Simulation summary

At the HSE06 (partly with r2SCAN force constants) + T-matrix level, carbon substituting for gallium in GaAs (in the q = +1 charge state) (remark: not checked against measurements; the defect's scattering is probably a little low; a weak resonance can come from the cell's size) shows a resonance frequency for phonon scattering of 3.7 THz.
At the r2SCAN + T-matrix level, calcium substituting for carbon in 4H-SiC (4H polytype, hexagonal (h) C site, charge -1, 1 unpaired electron, Ca relaxed off the site) (remark: not checked against measurements; the defect's scattering is probably a little low; a weak resonance can come from the cell's size; leaves out scattering by the defect's spin or reorientation; rough, as an atom is too loosely held to be harmonic; its structure depends on the supercell's size) shows a resonance frequency for phonon scattering of 2.0 THz.
At the r2SCAN + T-matrix level, a substitutional yttrium atom in Ge (q = -1, Y displaced from the lattice site after relaxation) (remark: not checked against measurements; rough, as an atom is too loosely held to be harmonic) shows a resonance frequency for phonon scattering of 1.0 THz.
At the HSE06 (partly with r2SCAN force constants) + T-matrix level, nickel substituting for aluminum in AlN (neutral charge state, spin magnetic moment 3 μ_B) (remark: not checked against measurements; leaves out scattering by the defect's spin or reorientation) shows a resonance frequency for phonon scattering of 5.6 THz.
According to PBEsol (partly with r2SCAN force constants) + T-matrix, an interstitial cobalt atom in C [Fd-3m, cubic] (in the q = -1 charge state) (remark: not checked against measurements; from a small supercell, whose images affect the defect strongly) has a resonance frequency for phonon scattering of 5.7 THz.
According to PBEsol (partly with r2SCAN force constants) + T-matrix, tellurium substituting for phosphorus in InP (in the q = +1 charge state) (remark: not checked against measurements; the defect's scattering is probably a little low; a weak resonance can come from the cell's size) has a resonance frequency for phonon scattering of 1.4 THz.
According to PBEsol (partly with r2SCAN force constants) + T-matrix, an interstitial chromium atom in Si (net charge: +1, number of unpaired electrons: 5) (remark: not checked against measurements; leaves out scattering by the defect's spin or reorientation) has a resonance frequency for phonon scattering of 6.4 THz.
According to HSE06 (partly with r2SCAN force constants) + T-matrix, interstitial Ni in BN [F-43m] (neutral) (remark: not checked against measurements) has a resonance frequency for phonon scattering of 3.3 THz.
At the PBEsol (partly with r2SCAN force constants) + T-matrix level, selenium substituting for nitrogen in β-Si3N4 (N site at Wyckoff position 2c (3-fold axis), q = +1) (remark: not checked against measurements; the defect's scattering is probably a little low; a weak resonance can come from the cell's size; this method makes the pure crystal's conductivity far too high) shows a resonance frequency for phonon scattering of 3.3 THz.
According to PBEsol (partly with r2SCAN force constants) + T-matrix, lead substituting for magnesium in MgO (uncharged) (remark: not checked against measurements) has a resonance frequency for phonon scattering of 2.8 THz.
According to r2SCAN + T-matrix, erbium substituting for indium in ZnInGaO4 [R3m, rhombohedral] (modeled as ordered, uncharged defect) (remark: not checked against measurements; the real, disordered material conducts heat much less well) has a resonance frequency for phonon scattering of 1.9 THz.